Computed values

When the aqueous cleavage of the Si-O bond of Si(CH3)3-OSiH3 (a cluster model of a low-k organosilicate) by water (3 further explicit waters, in pure water, direct path with no adduct) is calculated with B3LYP-D4/C-PCM (remark: this method missed its lab check), the ΔG at 25 °C from the lower to the upper of the two points defining the ωB97M-V barrier is 150.3 kJ mol⁻¹.
We ran r²SCAN with HSE06 band edges on carbon at the nitrogen position (C_N) in Al7BN8 [Cm] (chemically ordered alloy, host site 2a with 1 B/3 Al coordination, d_avg = 1.83 Å, Δμ = 0 relative to the pure elements) (remark: not checked against measurements) and found that its formation energy with the Fermi level at midgap is 3.82 eV and its thermodynamically stable charge state at E_F = E_VBM + E_g/2 is -1 e.
When the 6-cation-layer α-Al2O3(11-20) slab (corundum, R-3c) in vacuum (Miller indices referred to a 4.8 × 4.8 × 13.0 Å cell, 2 H2O adsorbed per 36 Å² surface cell on each side) is calculated with PBEsol on r²SCAN+rVV10 geometries (remark: the same calculation in r2SCAN+rVV10 missed its lab check), the surface energy γ (mean of both faces, relative to the crystal and free H2O at 0 K) is 0.40 J/m2 and the energy of adsorption on the initially bare film, per H2O (negative when energetically favoured) is -1.943 eV.
When a vacant Si site near the SiO2/Si(001) interface (structural model 3) (at a depth of 3.3 Å in the Si from interface 2, site bound to 4 Si, Fermi energy at the Si valence band edge, Si as reference state) is calculated with HSE06 (remark: one site in one model; a nearby site is lower; a lower state of another sort isn't counted; includes a wider rearrangement of the stack; not checked against measurements), the formation energy, charge state -1 is 4.58 eV.
We ran PBE0-D3(BJ) on the gas-phase reaction GeMe3(iBu) → GeHMe3 + Me2C=CH2 and found that its modulus of the imaginary harmonic frequency of the transition structure is 830 cm-1, its length of the C-H bond being cleaved at the first-order saddle point is 1.742 Å, its length of the Ge-C bond being cleaved at the first-order saddle point is 2.354 Å and its Ge-H distance of the forming bond at the TS is 1.759 Å.
We ran HSE06 on Hf on Ge's site in α-GeSe [Pnma] (remark: a less sure level) and found that its zero-phonon energy for hole capture at a centre of charge +1 is 0.81 eV, its reorganisation energy λ for hole capture by a centre of charge +1 is 0.17 eV, its mean phonon energy of the q → q + 1 hole-capture transition with q = +1 is 22 meV, its classical barrier height E_b for nonradiative h⁺ capture at q = +1 is 0.59 eV, its PL peak position for radiative hole capture by the +1 charge state is 0.64 eV and its emission bandwidth at 300 K for hole capture by a center of charge +1 is 0.23 eV.
When the etch step (*Si)(*SiH)SiH2 + H(g) → (*Si)SiH3 + *SiH• (H• breaking the Si-Si chain bond; once the site has reacted with 1 H2) on H-terminated Si(110) (one H per surface Si atom) (1.25 nm² slab model) is calculated with HSE06-D3(BJ)//r²SCAN+rVV10 (remark: not checked against measurements; other bonds change too), the product energy relative to the separated reactants is -0.01 eV.
We ran optB88-vdW//rev-vdW-DF2 on the reaction MoO(OH)Cl* → MoO(OH)* + Cl* on Mo/N-terminated β-Mo2N(001) (remark: the same calculation in rev-vdW-DF2 missed its lab check) and found that its intrinsic activation energy of the surface step, from the adsorbed reactant is 0.11 eV.